Within PBEsol+D3, CaMgBiI (R-3m) is found to have a formation energy of -1.15 eV/atom.
orthorhombic NaPS3 (Immm) was studied in DFT-r2SCAN (remark: without LO-TO splitting), where its highest zone-center phonon frequency equals 661 cm-1.
Within DFT-r2SCAN, orthorhombic BAlAs2 (Pmm2) is found to have a volume of 18.0 Å³/atom.
hexagonal TiTaAl (P6_3/mmc) was studied in DFT-PBEsol, where its lowest optical phonon at the zone centre (negative if imaginary) equals 117.8 cm⁻¹, its resistivity from phonons at 300 K (in the basal plane) equals 31.78 μΩ cm, its resistivity from phonons at 300 K (along c) equals 22.48 μΩ cm, its electron-phonon coupling constant λ equals 0.209 and its electrons' mean free path at 300 K equals 8.747 nm.
Within DFT-r2SCAN, BaTiF6 (Cmme) is found to have a computed band gap of 4.54 eV.
Within DFT-PBEsol, tetragonal Sc2FeCuCo4C2 (I4/mmm) is found to have a volume of 10.9 Å³/atom.
MgPt2Ni (C2/m) was studied in PBEsol+DMFT, where its largest lasting moment of a d shell in the paramagnet equals 0.332 μB, its largest instantaneous moment of a d shell equals 1.053 μB and its mass enhancement of the quasiparticles equals 1.688.
rhombohedral MnFe2Pt (R-3m) (constrained to the MnFe2Ni lattice) was studied in DFT-PBEsol (remark: without LO-TO splitting), where its highest zone-center phonon frequency equals 369 cm-1.